With Boltzmann equation in the hybrid HSE06, we obtain for CdCu2S2SiTe2 [C2] a relative coherence contribution to the lattice thermal conductivity at 300 K (HSE06) of 2.00 %, a κph anisotropy ratio (max/min, 300 K, HSE06-BTE) of 1.16, a LTC in the most thermally resistive direction at 300 K from the phonon Boltzmann equation at the HSE06 level of 3.14 W/m-K, a mean fractional phonon linewidth ⟨Γ/ω⟩ at T = 300 K from HSE06 of 3.1 % and an orientationally averaged κph at T = 300 K from the BTE with HSE06 force constants of 3.47 W/m-K.
With Boltzmann equation in the hybrid HSE06, we obtain for SScSe [P-1] a relative coherence contribution to the lattice thermal conductivity at 300 K (HSE06) of 6.00 %, a κph anisotropy ratio (max/min, 300 K, HSE06-BTE) of 1.62, a LTC in the most thermally resistive direction at 300 K from the phonon Boltzmann equation at the HSE06 level of 1.96 W/m-K, a mean fractional phonon linewidth ⟨Γ/ω⟩ at T = 300 K from HSE06 of 2.8 % and an orientationally averaged κph at T = 300 K from the BTE with HSE06 force constants of 2.69 W/m-K.
Calculations on CuF2O2Sr2 [I4/mmm] with Boltzmann equation in the hybrid HSE06 yield a relative coherence contribution to the lattice thermal conductivity at 300 K (HSE06) of 5.00 % and a mean fractional phonon linewidth ⟨Γ/ω⟩ at T = 300 K from HSE06 of 2.5 %.
With Boltzmann equation in the hybrid HSE06, we obtain for CdV4O11 [C2/m] a relative coherence contribution to the lattice thermal conductivity at 300 K (HSE06) of 32 %, a κph anisotropy ratio (max/min, 300 K, HSE06-BTE) of 3.91, a LTC in the most thermally resistive direction at 300 K from the phonon Boltzmann equation at the HSE06 level of 0.74 W/m-K, a mean fractional phonon linewidth ⟨Γ/ω⟩ at T = 300 K from HSE06 of 7.5 % and an orientationally averaged κph at T = 300 K from the BTE with HSE06 force constants of 1.61 W/m-K.